{"formula": "orthorhombic AgCu₃", "sg": "Imma", "xc": "mBEEF", "density of states within about 0.2 eV of the Fermi level [states/eV per atom]": 0.273}
{"formula": "hexagonal AgIn", "sg": "P6/mmm", "xc": "r2SCAN meta-GGA", "density of states within about 0.2 eV of the Fermi level [states/eV per atom]": 0.356}